Simulation summary

* Hf(NH2)Br2 adsorbed on Hf/N-terminated HfN(100): rev-vdW-DF2 d(Hf_ads–N_surf), shortest 2.08 Å, shortest hafnium-hafnium bond from adsorbate to surface 3.09 Å, d(Br_ads–Hf_surf), shortest 2.79 Å, d(N_ads–Hf_surf), shortest 2.30 Å, maximum Hf–Br bond distance in the adsorbate 2.75 Å, Hf-N bond length of the adsorbed species 2.17 Å